Compound & Symmetry & System & Theory & Remark & Result & experiment \\
\hline
Al$_{3}$Co$_{2}$Fe$_{2}$Si & P4/mmm & P4/mmm atomic arrangement with 17% mixed pairs & N12 & - & computed band-gap energy 0.00 eV & - \\
Pb4SrTe5 & R-3m & +1.6% biaxial strain in the (0001) plane, other dimensions held & PBEsol & - & computed lowest direct band-gap energy E$_{dir}$ 0.920 eV & - \\
tantalum(V) oxide (Ta$_{2}$O$_{5}$) & Pbam & +2% strain applied along the [100] axis & r2SCAN & - & lattice parameter a 5.755 Å; lattice constant b 11.88 Å; cell parameter along the c axis 3.583 Å; ρ 5.991 g/cc; mean nearest-neighbour distance 1.863 Å; d$_{min}$(O–first shell) 1.818 Å & unstrained Ta2O5 (phase not stated): density = 8.2 g/cm³ (given as specific gravity) \\
C$_{6}$H$_{12}$S$_{2}$ & P$\bar{1}$ & at p = 1.5 GPa & MS1 & - & computed lowest direct band-gap energy E$_{dir}$ 2.584 eV & - \\
Au$_{7}$PdNi & P$\bar{3}$1m & - & PBEsol & - & ΔH$_{f}$ 0.01 eV per atom & - \\
Li2MnCl4 & I-42m & - & WC & - & maximum spin magnetic moment on a single atom 4.255 μB & - \\
YNiIn & C2/m & - & PBEsol & without LO-TO splitting & highest Γ-point phonon frequency 216 cm-1 & - \\
PtPdMo & Cmmm & - & PBEsol & - & N(E) within ~0.2 eV of E$_{F}$ 0.786 states/eV per atom; VRH shear modulus G 118.2 GPa; Young's modulus (Voigt–Reuss–Hill average) 307.8 GPa; Poisson's ratio (Voigt–Reuss–Hill average) 0.302; polycrystalline longitudinal sound velocity 5.289 km s⁻¹; aggregate shear-wave velocity V$_{S}$ 2.819 km s⁻¹ & - \\
C12H10As2Te2 & P1 & - & rVV10 & doubtful: it relaxed to a cell whose proportions differ from the given one's by over 8% & computed lowest direct band-gap energy E$_{dir}$ 0.734 eV & - \\
Pb$_{4}$SSe$_{2}$Te & Fmmm & - & HSE06 & doubtful & imaginary part of the refractive index at 589 nm 1.372 & - \\
Ge$_{2}$SeTe & - & free-standing 2D crystal, uniaxial strain of +3% parallel to the shortest primitive vector, no Poisson relaxation & MS0 & - & directionally averaged hole effective mass (harmonic mean) 0.212 m0; energy relative to the unstrained structure 3.150 meV per atom; uniaxial stress (tension positive) 1.196 N/m & - \\
SbBPAs & R3m & - & r2SCAN & - & ρ 5.227 g/cc; mean nearest-neighbour distance 2.138 Å; lattice parameter a 3.181 Å; cell parameter along the c axis 25.94 Å; average of the 4 shortest interatomic distances from the Sb site 3.034 Å & - \\